Computed values

V3CrFe2 in Cmmm by r2SCAN meta-GGA -> mean atomic volume 12.8 Å³ per atom
RbAg3S2 in No. 12 by r2SCAN meta-GGA -> me* (DOS) 0.25 m₀, NC (300 K) 3.1e+18 per cm³, energy separation between the two lowest conduction bands 1.25 eV, hole effective mass 0.86 m₀, valence-band density-of-states effective mass 1.8 m₀, VB effective density of states at 300 K 5.9e+19 per cm³
C2HO2Cl3 in No. 14 by r2SCAN+rVV10 -> carbon 2p occupation number per atom 2.0, centroid of the occupied C 2p PDOS (E_VBM = 0) -5.81 eV, hydrogen 1s occupation number per atom 0.4, centroid of the occupied H 1s PDOS (E_VBM = 0) -8.17 eV, oxygen 2p occupation number per atom 4.7, centroid of the occupied O 2p PDOS (E_VBM = 0) -3.59 eV
Y3NiAg2In3 in P-62m by r2SCAN meta-GGA -> mean Y Bader volume 16.5 Å3, mean Ni Bader volume 18.1 Å3, mean Ag Bader volume 27.5 Å3, mean In Bader volume 25.2 Å3
Mg2Rh3Ge in P-3m1 by r2SCAN meta-GGA -> rigidity modulus 87.6 GPa, Young's modulus 223 GPa, Poisson's ratio σ 0.27, density ρ 8.47 g/cm³, modulus of hydrostatic compression 165 GPa, Ranganathan–Ostoja-Starzewski anisotropy index 0.01
YPt4Sn12 in No. 204 by r2SCAN meta-GGA -> formation energy from the elements -0.38 eV atom⁻¹
SrSnVO5 in No. 15 by r2SCAN+U shifted to the HSE06 gap -> direct absorption onset at α = 1 μm⁻¹ 2.86 eV, calculated offset of the absorption onset above the band gap 0.08 eV, direct absorption onset at α = 10 μm⁻¹ 3.59 eV, optical absorption coefficient for vertical transitions at a wavelength of 589 nm 0.00 per μm, ideal solar cell efficiency η (thickness L = 0.5 μm, direct absorption) 4.5 %
AgCoPO4 in I-4 by r2SCAN+U -> mean Ag Bader volume 20.9 Å3, mean Co Bader volume 11.8 Å3, mean P Bader volume 2.8 Å3, mean O Bader volume 15.5 Å3
NbFeRhPt in No. 47 by r2SCAN meta-GGA -> compression modulus 232 GPa
La2Cu3Ga in No. 25 by r2SCAN meta-GGA -> DOS at the Fermi level 0.58 per eV per atom
Mg6IrZn12 in No. 148 by r2SCAN meta-GGA -> lightness in the CIE L*a*b* color space 88, CIELAB a* (+ red, − green) 0.00, CIELAB b* 2, CIELAB chroma C* 2
Cu5Au4 in No. 139 by r2SCAN meta-GGA -> mean Cu Bader volume 11.3 Å3, mean Au Bader volume 18.0 Å3
BiMgTeO6 in No. 163 by r2SCAN meta-GGA -> (ρλ)_max (worst transport axis) 32.8 ×10⁻¹⁶ Ω m²
Cs2AgErCl6 in No. 225 by r2SCAN+rVV10 -> me* (DOS) 0.38 m₀, NC (300 K) 5.8e+18 per cm³, energy separation between the two lowest conduction bands 0.33 eV, hole effective mass 1.1 m₀, valence-band density-of-states effective mass 8.9 m₀, VB effective density of states at 300 K 6.7e+20 per cm³
Cs3SrZn2F9 in P-3m1 by r2SCAN shifted to the HSE06 gap -> static refractive index n(0) 1.55, high-frequency dielectric constant 2.39, n at 589 nm 1.56, optical anisotropy Δn in the long-wavelength limit 0.000, Δn(589 nm) 0.000, Abbe no. 89
ScNiIrSi3 in I4/mmm by r2SCAN meta-GGA -> D(EF) with spin-orbit interaction 0.35 per eV per atom, atomization energy per atom with SOC 5.59 eV atom⁻¹